Computed values

ωB97X-D3(BJ) gives gaseous SeO2Br⁺ (singlet, rearranged, cation of: bromodioxoselenium) a closest Se-O distance of 1.564 Å and a distance between Se and Br of 3.077 Å.
ωB97X-D3(BJ) predicts that gaseous SeO2(OH)2⁻ (doublet, anion of: dihydroxodioxoselenium) has a minimum Se–O distance between central atom and ligand of 1.626 Å, a center-to-ligand d_max(Se–O) of 1.946 Å, a minimum bond angle θ(O–Se–O) of 97 ° and a largest O–Se–O bond angle of 147 °.
ωB97X-D3(BJ) predicts that gaseous SeO2Cl2⁺ (doublet, cation of: dichlorodioxoselenium) has a minimum Se–O distance between central atom and ligand of 1.570 Å, a center-to-ligand d_max(Se–O) of 1.722 Å, a r(Se-Cl) (center to ligand) of 2.061 Å, a θ_Cl-Se-Cl of 105 °, a smallest angle subtended at selenium by its chlorine and oxygen neighbours of 105 ° and a largest Cl–Se–O bond angle of 117 °.
ωB97X-D3(BJ) gives gaseous SeO(OH)⁺ (singlet, cation of: hydroxooxoselenium) a minimum Se–O distance between central atom and ligand of 1.562 Å, a center-to-ligand d_max(Se–O) of 1.685 Å and a θ_O-Se-O of 109 °.
ωB97X-D3(BJ) predicts that gaseous Se(OH)(OEt) (name: ethoxo(hydroxo)selenium) has a minimum Se–O distance between central atom and ligand of 1.769 Å, a center-to-ligand d_max(Se–O) of 1.785 Å and a θ_O-Se-O of 100 °.